Calculated properties

* ordered Ga₁.₅Al₁.₅NSb₂ (P3m1): PET-MAD-S 1.6 (machine-learned potential) (remark: doubtful: the cell is unstable against strain in DFT) C11 -485.1 GPa, C12 611.5 GPa, C13 41.75 GPa, C33 138.2 GPa, C44 10.67 GPa
* Cu₂CaCl₄ (P-42m): GFN1-xTB (tight binding) C11 21.06 GPa, C12 20.05 GPa, C13 19.56 GPa, C33 37.20 GPa, C44 -3.14 GPa
* In₃Ga₃N₅As (P3m1): PET-OMat-S (machine-learned potential) (remark: doubtful: the cell is unstable against strain in DFT) C11 181.7 GPa, C12 74.57 GPa, C13 30.73 GPa, C33 109.7 GPa, C44 -25.44 GPa
* SrCu₂Te₂ (I4/mmm): DFT (PBEsol) (remark: doubtful: the cell is unstable against strain in DFT) C11 106.2 GPa, C12 17.10 GPa, C13 37.76 GPa, C33 99.95 GPa, C44 -14.20 GPa
* Li₂LaAgI₆ (P-3m1): DFT (PBEsol) C11 16.32 GPa, C12 13.37 GPa, C13 5.92 GPa, C33 15.75 GPa, C44 -0.50 GPa
* NaHgPS4 (I-4): DFT (PBEsol) (remark: doubtful: the cell is unstable against strain in DFT) C11 31.17 GPa, C12 18.29 GPa, C13 21.81 GPa, C33 28.20 GPa, C44 -33.03 GPa
* NaCa2AlS4 (I-42m): vdW-DF3-opt2 (remark: doubtful: the cell is unstable against strain in DFT) C11 84.07 GPa, C12 28.91 GPa, C13 24.52 GPa, C33 19.49 GPa, C44 7.58 GPa
* LiPbIrH₆ (F-43m): DFT (PBEsol) (remark: doubtful: the cell is unstable against strain in DFT) C11 74.66 GPa, C12 31.03 GPa, C44 -10.72 GPa
* Ca₃Ta₂O₈ (R-3m): SevenNet-0 (machine-learned potential) (remark: doubtful: the cell is unstable against strain in DFT) C11 105.6 GPa, C12 57.76 GPa, C13 73.17 GPa, C33 216.5 GPa, C44 -64.91 GPa
* PbBi2SnO6 (R3): DFT (r2SCAN) (remark: doubtful: the cell is unstable against strain in DFT) C11 121.9 GPa, C12 129.7 GPa, C13 41.36 GPa, C33 59.81 GPa, C44 11.12 GPa
* MoPt₂ (I4/mmm): DFT (PBEsol) (remark: doubtful: the cell is unstable against strain in DFT) C11 283.4 GPa, C12 368.4 GPa, C13 193.6 GPa, C33 586.7 GPa, C44 123.1 GPa
* Mg₂ZrPt₄Ge (P4/mmm): hybrid DFT (HSE06) (remark: doubtful: the cell is unstable against strain in DFT) C11 194.3 GPa, C12 84.89 GPa, C13 161.4 GPa, C33 171.1 GPa, C44 70.87 GPa